1. WMo$_3$S$_4$Se$_4$ in Pm, (001) biaxial strain, ε = -3%: PET-OMAD-S+D3(BJ) (machine-learned potential) atomic volume 17 Å^3/atom
2. ZrSeTe in P6$_3$mc: rVV10 atomic volume 29 Å^3/atom